DFT results

formula	symmetry	case	method	remark	result
MgTi₂Pd₃	P4/mmm	-	PBEsol+DMFT	-	long-time d-shell moment in the paramagnet (maximum over sites) 0.384 μ_B; largest equal-time local magnetic moment of any d shell 1.688 μ_B; m*/m_band 1.313
MgIn₂PbCl₆	R3	-	HSE	without LO-TO splitting	highest phonon wavenumber at q = 0 (without LO–TO splitting) 259 1/cm
hcp Co	-	+1% strain applied along the [11̄00] axis	GGA-PBEsol	doubtful	Fermi-surface average of v_F 3.458 10⁵ m/s
Ti₂Ta₂N₃	I4/mmm	-	PET-OMat-S (machine-learned potential)	-	mean atomic volume 11.4 A^3/atom